First-principles data

crystal, space group, system, method, remark, result, experiment
Hf2ZnIn, P4/mmm, -, r²SCAN+rVV10, -, mean density of states in a window of roughly ±0.4 eV centred on E_F 0.728 states/eV per atom, -
Sn2Ge3SeTe4, R3m, -, rVV10, -, computed min. direct gap 0.604 eV, -
Hf2SiGeO8, C222, -, r2SCAN meta-GGA, doubtful, directionally averaged hole effective mass (harmonic mean) 4.916 mₑ, -
L12 MnNi3, Pm-3m, "+2% uniaxial strain along [110], other dimensions held", DFT (PBEsol), -, net spin moment 1.16 μB per atom, "unstrained MnNi3 (Cu3Au type (L1_2), Pm-3m): saturation moment per atom = 1.02 μB"
VCr2, Fd-3m, -, SG4, without LO-TO splitting, top zone-centre optical mode 480 1/cm, -
Ti2Te, P63/mmc, -, DFT (PBEsol), without LO-TO splitting, top zone-centre optical mode 321 1/cm, -
LuAuOS, Cmme, -, DFT (PBEsol), without LO-TO splitting, top zone-centre optical mode 520 1/cm, -
ZrAuCu2, Pmm2, on the lattice of ZrAuAg2, DFT (PBEsol), -, computed band gap E_g 0.00 eV, -